Task: estimate the r2SCAN+rVV10 result for a neutral Te atom on Si's site in adsorbate-free Si(001)-(2×1) strained biaxially by +3.0% in the surface plane (cell cross-section 2.51 nm² parallel to the surface) (remark: its electronic state is in doubt).
Answer: mean length of the Te atom's bonds to the host (in the third atomic layer (between the dimer rows)) 2.71 Å, mean length of the Te atom's bonds to the host (in the fourth atomic layer (between the dimer rows)) 2.70 Å and mean length of the Te atom's bonds to the host (in the sixth atomic layer) 2.66 Å

Q: What does r2SCAN+rVV10 give for a neutral Te atom on Si's site in clean Si(001)-(2×1) surface with P as the topmost atomic layer (cell cross-section 2.36 nm² parallel to the surface)?
A: The mean length of the Te atom's bonds to the host (in the second atomic layer) is 2.75 Å, the mean length of the Te atom's bonds to the host (in the third atomic layer (between the dimer rows)) is 2.73 Å, the mean length of the Te atom's bonds to the host (in the third atomic layer (under a dimer row)) is 2.56 Å, the mean length of the Te atom's bonds to the host (in the fourth atomic layer (under a dimer row)) is 2.60 Å, the mean length of the Te atom's bonds to the host (in the sixth atomic layer) is 2.67 Å and the mean length of the Te atom's bonds to the host (in the ninth atomic layer) is 2.67 Å.